With r²SCAN, we obtain for a neutral vacant Ti site (VTi) (4-fold site) in orthorhombic Ti₄ZnN₂ in Cmcm (42 atoms per supercell) a density of states within about 0.4 eV of the Fermi energy of 0.490 states/eV per atom.